## Th2NbB6C3 in P6/mmm
PBEsol results
magnetic moment per atom: 0.0 μB/atom

## rhombohedral MgIn2N2 in #166
r²SCAN results
magnetic moment per atom: 0.0 μB/atom

## CuZn2AlSe4 in I-42m
r²SCAN results
magnetic moment per atom: 0.0 μB/atom

## monoclinic La2SnTe in #15
r²SCAN+rVV10 results
magnetic moment per atom: 0.0 μB/atom

## monoclinic YbCuW2O8 in #13
r²SCAN+U results
remark: the magnetic order is undecided
magnetic moment per atom: 0.1 μB/atom

## monoclinic TaCo2B2 in #12
r²SCAN results
magnetic moment per atom: 0.0 μB/atom

## orthorhombic Cu2SnTe2S in #36
r²SCAN results
magnetic moment per atom: 0.0 μB/atom

## orthorhombic Ti2Nb3B6 in #65
r²SCAN results
magnetic moment per atom: 0.0 μB/atom

## monoclinic C6H5OF in #4
HSE06+D3 results
magnetic moment per atom: 0.0 μB/atom

## ScPd2Ga in Fm-3m
r²SCAN+rVV10 results
magnetic moment per atom: 0.0 μB/atom

## La2MgNiO6 in R-3
HSE06 results
magnetic moment per atom: 0.0 μB/atom

## gamma-eucryptite (LiAlSiO4) in #7
r²SCAN results
magnetic moment per atom: 0.0 μB/atom

## trigonal CuScSeS in #156
r²SCAN results
magnetic moment per atom: 0.0 μB/atom

## triclinic NaCaFe2Si4O12 in #1
r²SCAN+U results
magnetic moment per atom: 0.0 μB/atom

## CuZn2InSe4 in I-42m
r²SCAN+rVV10 results
magnetic moment per atom: 0.0 μB/atom

## monoclinic Zr2Ta3Ge4 in #14
r²SCAN results
magnetic moment per atom: 0.0 μB/atom

## triclinic Ca2P2O7·2H2O in #2
r²SCAN+rVV10 results
magnetic moment per atom: 0.0 μB/atom

## β-Y2Si2O7 in C2/m
r²SCAN results
magnetic moment per atom: 0.0 μB/atom

## C16H12N2ClF in P-1
HSE06+D3 results
magnetic moment per atom: 0.0 μB/atom

## Li2RuO3 in P21/m
r²SCAN results
remark: the magnetic order is undecided
magnetic moment per atom: 0.2 μB/atom

## Ba4Nb4O11 in P4/mmm
r²SCAN results
magnetic moment per atom: 0.0 μB/atom

## orthorhombic Mn2CuB2 in #65
r²SCAN results
magnetic moment per atom: 0.0 μB/atom

## orthorhombic CuSiO3 in #51
r²SCAN+U+rVV10 results
magnetic moment per atom: 0.0 μB/atom

## K2Ti2O5 in C2/m
r²SCAN results
magnetic moment per atom: 0.0 μB/atom